First-principles data

At the transition-state theory on RPBE//r²SCAN+rVV10 level, the reaction H2O → OH* + H* (dissociative adsorption) on bare Ru(0001) (1.01 nm² cell) (remark: r2SCAN+rVV10 missed its lab check on barriers) shows a log10(rate/s⁻¹) per free site from the gas at 1 Torr, 100 °C of -5.5, a log10(rate/s⁻¹) per free site from the gas at 1 Torr, 200 °C of -3.8, a log10(rate/s⁻¹) per free site from the gas at 1 Torr, 300 °C of -2.6 and a log10(rate/s⁻¹) per free site from the gas at 1 Torr, 400 °C of -1.8. At the r²SCAN+rVV10 level, free-standing h-BN monolayer with one B vacancy, the 3 atoms bordering it swapped for O, plus one Re adatom (at the global energy minimum) shows an atom–sheet distance, measured from the sheet's mid-plane of 0.88 Å, a Bader partial charge of rhenium of 0.76 e, a m_Hirshfeld(Re) of 2.37 μ_B, a net magnetic moment (spin) of 3 μ_B, a shortest Re–O distance d_min of 1.90 Å and a shortest Re–B distance d_min of 2.06 Å. At the LDA on r²SCAN+rVV10 geometries level, Sc impurity replacing Hf at the 180° DW on (100) in the polar o-phase (Pca2_1) of HfO2 (tetragonal order retained and polar layers in registry across the DW, defect charge -1, site (0, 0, 0) of the nonpolar reference cell, 1 defect/51 Å² of DW) (remark: not checked against measurements; uncorrected for its images' field, which can attract the wall) shows an unsigned energy difference of the defect between the two domains of 0.002 eV. At the harmonic transition-state theory on r²SCAN+rVV10//rev-vdW-DF2 level, the dissociation of SiH3N(C(CH3)(NCH3))(CH3)* into Me-amd* and SiH3* on Si-terminated NiSi2(111) (Me-amd: N,N'-dimethylacetamidinate) (remark: the same calculation in rev-vdW-DF2 missed its lab check on barriers; it probably has a faster way to split) shows a 200 °C forward rate constant, log10(k/s⁻¹) of 8.4, a 300 °C forward rate constant, log10(k/s⁻¹) of 9.1, a 400 °C forward rate constant, log10(k/s⁻¹) of 9.5, a log10 of the site-normalized backward rate constant in s⁻¹ at unit coverages, 300 °C of 0.4 and a reactive sticking coefficient at 300 °C (log10) of -0.3. According to HSE06 hybrid DFT, an O atom (bonded to 3 Al at 1.73 to 1.91 Å; 2.2 Å from the defect's centre; 5.2 Å into the amorphous Al2O3 from the interface) at an O vacancy (charge 0; 4.4 Å into the amorphous Al2O3 from the interface) in a stack of bilayer of a-Al2O3 on top of a-SiO2 (remark: one small model of the interface; includes a wider rearrangement of the stack; atoms move off their sites) has an IAO-derived net atomic charge q(O) in the ground state of -0.89 e. According to rev-vdW-DF2, the surface reaction Ta(CH3CH(CH2)CH3)Br4(ads) → TaBr4(ads) + CH3CH(CH2)CH3(ads) on Al-terminated Al3Ta(110) (remark: this method puts whole depositions too far uphill) has a reaction energy at infinite separation of the adsorbed species of -1.17 eV. At the DFT-LDA level, polar orthorhombic (Pca21) Hf0.5Zr0.5O2 with Si on 6.25% of the cation sites (stress-free, one quasi-random Hf15Zr15Si2O64 cell, single domain, axis 1 the long one and 3 along the polarization as counted from fluorite) (remark: not checked against measurements; uncertain, as one strain is very soft) shows a 33 component of the piezoelectric strain tensor d of -2.9 pm/V, a 31 component of the piezoelectric strain tensor d of -2.9 pm/V, a 32 component of the piezoelectric strain tensor d of -2.1 pm/V, a 15 component of the piezoelectric strain tensor d of -3.0 pm/V and a 24 component of the piezoelectric strain tensor d of 25.9 pm/V. According to r²SCAN+rVV10, Ni grown pseudomorphically on fcc Co(110) (1 atomic layer) has an E_vac − EF of 4.60 eV, a d_min between first-ML atoms and substrate Co of 2.36 Å, a mean Bader charge per first-layer atom of -0.10 e, an unsigned Hirshfeld spin moment per atom in the outermost layer of 0.82 μ_B and a d-band centre of the outermost atomic layer, referenced to the Fermi energy of -1.83 eV. At the r²SCAN+rVV10 level, a single Ru adatom on TiN(111), with a full layer of O in the places of the next N, and H on one O in three (unreacted with the surface) (remark: this method missed its lab check; rests on an intact structure that is metastable against reacting with the surface; an idealized termination) shows an adatom adsorption energy vs. free atom, sign chosen so that positive means bound of 1.71 eV. At the r²SCAN+rVV10 level, polar orthorhombic ZrO2 (space group 29) with a cation-site Ce fraction of 9.38% (stress-free, Zr29Ce3O64 SQS supercell, one configuration) shows a mean Z* of Ce of 5.55 e, a mean Z* of Zr of 5.42 e and a mean Z* of O of -2.72 e. At the PBE0-D3(BJ)//ωB97X-D3(BJ) level, the gas-phase dissociative ionization e⁻ + AlBr3(OMe2) → AlBr3⁺ + Me2O + 2 e⁻ (remark: not checked against measurements) shows a thermodynamic energy threshold E_thr at 0 K of 11.56 eV. According to PBEsol ΔSCF on HSE06 geometries, an O atom (bonded to 2 Si at 1.56 to 1.75 Å with an angle of 136°; 2.3 Å from the defect's centre; 3.1 Å into the amorphous SiO2 from the interface) at interstitial H (charge -1; 4.5 Å into the amorphous SiO2 from the interface) in a stack of SiO2 film on the Si(001) substrate in model 3 (remark: atoms' shifts narrowly missed their lab check; one small model of the interface) has an oxygen 1s binding energy minus its average over the interior of the amorphous SiO2 lacking the defect of -2.55 eV, a ΔE_init(O 1s) relative to the mean binding energy inside defect-free a-SiO2 of -2.21 eV and a core-hole relaxation contribution to the O 1s chemical shift vs. the defect-free a-SiO2 interior average of -0.34 eV.